Calculated properties

1. C1 Fe2 Ni1 (#9): PBEsol mean Ni–neighbor distance (2 nearest neighbors) 1.886 Å, mean Fe–neighbor distance (2 nearest neighbors) 1.870 Å